KLiNp2Cl8 [No. 2] was studied in r2SCAN+rVV10, where its electron mass 4° off the c-axis equals 15 mₑ.
Ra4CaU3O12 [No. 12] was studied in r2SCAN+U, where its electron mass parallel to the a-axis equals 2.8 mₑ, its electron effective mass perpendicular to the ab plane equals 29 mₑ and its b-axis electron effective mass equals 29 mₑ.
stannite-type Cu2CdSnTe4 was studied in r2SCAN+rVV10, where its electron effective mass in the ab plane equals 0.17 mₑ and its electron m* (∥ c) equals 0.20 mₑ.
Within r2SCAN+rVV10, Tl3TmSb2Se6 [C2/m] is found to have an electron effective mass me* at 7° to [10−1] of 0.14 mₑ, a b-axis electron effective mass of 0.34 mₑ and an electron effective mass me* at 14° to [101] of 0.39 mₑ.
Within r2SCAN+rVV10, CsK2AgO2 [No. 139] is found to have an electron effective mass in the ab plane of 0.54 mₑ and an electron m* (∥ c) of 22 mₑ.
CsAuBr6 [No. 2] was studied in r2SCAN+rVV10, where its electron effective mass me* (18° off the b-axis) equals 0.71 mₑ, its electron effective mass me* at 17° to [10−1] equals 1.4 mₑ and its electron effective mass me* at 32° to [111] equals 11 mₑ.
cuspidine-type Nd4Ga2O9 was studied in r²SCAN, where its me* (9° from [100]) equals 0.49 mₑ, its b-axis electron effective mass equals 0.50 mₑ and its electron effective mass at 9° from the normal to the ab plane equals 0.51 mₑ.
Within r²SCAN, YAcO2Se [No. 99] is found to have an electron effective mass in the ab plane of 0.75 mₑ and an electron m* (∥ c) of 0.98 mₑ.
Cu2AuF6 [No. 15] was studied in r²SCAN, where its b-axis electron effective mass equals 2.6 mₑ, its me* (7° from [100]) equals 3.4 mₑ and its electron effective mass at 7° from the normal to the ab plane equals 40 mₑ.
Within r2SCAN+rVV10, Ba4TeSe3 [No. 139] is found to have an electron effective mass in the ab plane of 0.37 mₑ and an electron m* (∥ c) of 0.54 mₑ.
Within r²SCAN, LiMnP [No. 129] is found to have an electron effective mass in the ab plane of 1.7 mₑ and an electron m* (∥ c) of 6.2 mₑ.
Cs2SrMgAs2 [No. 115] was studied in r2SCAN+rVV10, where its electron effective mass in the ab plane equals 0.20 mₑ and its electron m* (∥ c) equals 0.29 mₑ.
Within r2SCAN+rVV10, Rb2BaPb2S4 [C2/m] is found to have a b-axis electron effective mass of 0.20 mₑ, an electron effective mass at 2° from the normal to the ab plane of 0.64 mₑ and a me* (2° from [100]) of 2.8 mₑ.
Within r²SCAN, CdTa(BF4)F6 [No. 14] is found to have a b-axis electron effective mass of 23 mₑ and an electron effective mass me* at 5° to [101] of 41 mₑ.
Y2Ag2USe6 [No. 2] was studied in r2SCAN+rVV10, where its me* at 13° from the (010) plane normal equals 1.9 mₑ, its electron mass 21° off the c-axis equals 2.4 mₑ and its mn* at 20° to the bc-plane normal equals 9.1 mₑ.
RbCl4F [No. 15] was studied in r2SCAN+rVV10, where its electron effective mass me* at 32° to [101] equals 0.58 mₑ, its b-axis electron effective mass equals 2.5 mₑ and its electron effective mass me* at 10° to [10−1] equals 10 mₑ.
Within r²SCAN, Na3LiBe2F8 [No. 14] is found to have a b-axis electron effective mass of 0.63 mₑ, an electron m* (∥ c) of 0.63 mₑ and an electron effective mass m* parallel to the reciprocal axis a* of 0.64 mₑ.
Rb2F13 [P-1] was studied in r²SCAN, where its electron effective mass me* (11° off the b-axis) equals 5.9 mₑ and its mn* at 19° to the bc-plane normal equals 16 mₑ.
Within r2SCAN+rVV10, C14H8CuF4N4O4 [No. 2] is found to have an electron effective mass me* at 2° to [110] of 6.6 mₑ.
Within r2SCAN+rVV10, C7H15ClN2O4 [No. 1] is found to have an electron effective mass me* at 21° to [111] of 0.65 mₑ, an electron effective mass me* at 20° to [11−1] of 0.77 mₑ and an electron effective mass me* at 9° to [1−10] of 1.0 mₑ.
(BBrCl2)(BBr3) [No. 6] was studied in r2SCAN+rVV10, where its electron effective mass me* at 4° to [101] equals 1.9 mₑ, its electron effective mass me* at 4° to [10−1] equals 2.0 mₑ and its b-axis electron effective mass equals 13 mₑ.
K2AcBiS4 [P2/m] was studied in r2SCAN+rVV10, where its b-axis electron effective mass equals 0.20 mₑ, its mn* at 19° to the bc-plane normal equals 1.0 mₑ and its electron mass 19° off the c-axis equals 2.4 mₑ.
C16H12F3NO4 [No. 2] was studied in r2SCAN+rVV10, where its electron m* (∥ c) equals 2.4 mₑ and its me* (14° from [100]) equals 4.6 mₑ.
Rb2TmInI6 [No. 148] was studied in r2SCAN+rVV10, where its electron effective mass in the ab plane equals 0.66 mₑ and its electron m* (∥ c) equals 1.1 mₑ.
Within r2SCAN+U, Ni5(Se2O5)2(HSeO3)2Cl4 [C2/c] is found to have an electron effective mass at 19° from the normal to the ab plane of 3.9 mₑ, a b-axis electron effective mass of 5.7 mₑ and a me* (19° from [100]) of 18 mₑ.
Within r²SCAN, La2GeO2S3 [No. 62] is found to have an electron mass parallel to the a-axis of 1.1 mₑ, an electron m* (∥ c) of 1.5 mₑ and a b-axis electron effective mass of 2.2 mₑ.
ZnBe2Te3 [No. 9] was studied in r²SCAN, where its b-axis electron effective mass equals 0.27 mₑ, its mn* at 33° to the bc-plane normal equals 0.34 mₑ and its electron mass 33° off the c-axis equals 1.4 mₑ.
Within r2SCAN+rVV10, C11H14N2O4 [No. 4] is found to have a me* (7° from [100]) of 13 mₑ, a b-axis electron effective mass of 25 mₑ and an electron effective mass at 7° from the normal to the ab plane of 28 mₑ.
Within r2SCAN+rVV10, PdAu2F8 [No. 12] is found to have an electron effective mass me* at 4° to [10−1] of 0.27 mₑ, an electron effective mass me* at 29° to [101] of 8.5 mₑ and a b-axis electron effective mass of 16 mₑ.
Within r²SCAN, silicon diphosphate [No. 2] is found to have a me* (26° from [100]) of 0.51 mₑ, an electron effective mass me* at 16° to [110] of 0.53 mₑ and an electron effective mass me* at 20° to [01−1] of 0.54 mₑ.
Within r²SCAN, chenite (Pb4Cu(SO4)2(OH)6) is found to have an electron effective mass me* at 11° to [011] of 20 mₑ and a me* (12° from [100]) of 44 mₑ.
SrLaON [No. 51] was studied in r²SCAN, where its electron m* (∥ c) equals 0.30 mₑ, its b-axis electron effective mass equals 0.41 mₑ and its electron mass parallel to the a-axis equals 0.68 mₑ.